GaP (gallium phosphide) (P6$_{3}$/mmc, #194), (10$\bar{1}$1)-oriented surface by r2SCAN meta-GGA (remark: perhaps lowered by a distortion) -> specific surface energy 0.0 J/m² [experiment: GaP (F-43m): surface energy = 1.5 J/m² (single crystal, (110) face, indentation bend fracture)]
wurtzite Ge$_{0.5}$Si$_{0.5}$ by r2SCAN meta-GGA -> theoretical energy gap 0.7 eV [experiment: Ge0.5Si0.5 (alloy, amorphous): optical gap = 1.43 eV (film, hydrogenated a-Si,Ge:H, about 50 at.% Ge, magnetron sputtered, Tauc plot)]
OsRuSi$_{4}$ (Cmce, #64) by r2SCAN meta-GGA -> V/N 14 Å³/atom
Ti$_{8}$C$_{7}$ (Fm$\bar{3}$m, #225) by r2SCAN meta-GGA -> ρ 4.80 g cm⁻³, signed distance to the hull of all other phases (positive above) 29 meV atom⁻¹, cohesive energy of the solid 7.00 eV/atom, DOS at the Fermi level 0.11 per eV per atom